Calculated properties

When Sn on Si's site near the interface of Si4O5N2 on Si(001) (1.2 Å into the amorphous Si4O5N2 from interface 2, at a site bonded to 1 N + 3 O) is calculated with hybrid DFT (HSE06) (remark: one site in one model), the net spin moment (charge state -2) is 0.00 μB, the length of the Sn atom's shortest bond, to O (charge state -2) is 2.056 Å and the intrinsic atomic orbital (IAO) charge of the Sn atom (charge state -2) is 0.91 e.

When the reaction O-W(NtBu)2(NMe2)* + NH2 → O-W(NtBu)2(NMeCH2)* + NH3 (hydrogen abstraction by a radical; following O-H* + W(NtBu)2(NMe2)2 → O-W(NtBu)2(NMe2)* + HNMe2; the grafted W is bonded to one O of the surface) on α-cristobalite SiO$_2$(101) with a single-silanol density of 4.9 nm⁻² (in-plane supercell area of 1.63 nm²) is calculated with RPBE//r²SCAN+rVV10 (remark: not checked against measurements; depends by tenths of an eV on whether the radical is hydrogen-bonded; depends on whether the radical takes a hydrogen bond), the activation barrier (from the adsorbed state) is -0.06 eV, the transition-state energy (relative to the separated reactants) is 0.01 eV, the reverse barrier (from the adsorbed products) is 0.80 eV and the overall barrier (largest rise from any state to a later one, desorption included) is 0.07 eV.